Computed values

- CoZnO3 (R-3), -1% uniaxial strain along [0001]: MACE-MPA-0 (machine-learned potential) energy relative to the unstrained structure 0.505 meV/atom, stress along the uniaxial loading direction (positive for tension) -1.697 GPa
- tungsten disulfide (WS2), two-dimensional (2D) nanosheet: GGA-PBE electron affinity χ 3.90 eV
- Ba-Mn-Au compound BaMnAu2 (#123), +1% (110) biaxial strain: GGA-PBEsol calculated VBM–CBM gap 0.00 eV
- calcium copper oxide CaCu2O2 (#141), [110], [001] shear strain component = +1.5%: GGA-PBE mean nearest-neighbour distance 1.941 Å, minimum first-shell coordination distance d_min of Ca 2.273 Å, longest Ca bond length in the first coordination shell 2.273 Å
- indium oxide (In2O3) (#148): HSE06@PBE calculated VBM–CBM gap 2.66 eV [observed: In2O3 (Ia-3): band gap 2.7 eV]
- BeCdSeS (Pmm2): BLYP average volume per atom 22.2 A^3/atom
- beta-silicon nitride, +2% strain applied along the [11-20] axis: GFN1-xTB (tight binding) energy relative to the unstrained structure 3.290 meV/atom, stress along the uniaxial loading direction (positive for tension) 4.702 GPa
- WMo4As3P2 (#8), -1% (010) biaxial strain: GGA-PBE lattice parameter a 14.23 Å, lattice parameter b 3.335 Å, cell length c 6.563 Å, density 9.158 g/cm3, mean nearest-neighbour distance 2.475 Å, minimum first-shell coordination distance d_min of Mo 2.441 Å
- Fe-Co-Ag-Pb compound FeCoAgPb (#216), at p = 12 GPa: GGA-PBE (remark: doubtful) density of electronic states g(E) within roughly 0.2 eV on either side of the Fermi level 0.461 states/eV per atom, spin polarization near E_F -15.25 %
- Ge3CoP3 (#4): GGA-PBE net spin moment 0.00 μ_B/atom
- silver indium tungstate (AgInW2O8) (#3): r²SCAN electron effective mass 2.30 m0
- Sn2SSe3 (#156): r2SCAN+D3(BJ) calculated VBM–CBM gap 0.93 eV